Calculated properties

TiPt2Se4Te2 (#164) | rVV10 (remark: without LO-TO splitting) | highest zone-center phonon: 248 cm⁻¹
B19 TiPd (Pmma) | HSE (remark: without LO-TO splitting) | highest zone-center phonon: 245 cm⁻¹
AuAgCl6 (P312), +2.25% shear strain between [0001] and [1-100] | MACE-MPA-0 (machine-learned potential) (remark: without LO-TO splitting) | highest zone-center phonon: 276 cm⁻¹
Ag3NiAl4 (#123) | HSE (remark: without LO-TO splitting) | highest zone-center phonon: 333 cm⁻¹
TiVGe (Ima2) | MACE-MPA-0 (machine-learned potential) (remark: without LO-TO splitting) | highest zone-center phonon: 294 cm⁻¹
BiAg2GaS4 (#82) | MACE-MPA-0 (machine-learned potential) (remark: without LO-TO splitting) | highest zone-center phonon: 284 cm⁻¹
SrPbHf2O6 (#44) | GGA-PBEsol (remark: without LO-TO splitting) | highest zone-center phonon: 797 cm⁻¹
Ta3Cu2 (I4/mmm), on the lattice of V3Cu2 | SevenNet-l3i5 (machine-learned potential) (remark: doubtful: it relaxed to a cell whose proportions differ from the given one's by over 8%; without LO-TO splitting) | highest zone-center phonon: 280 cm⁻¹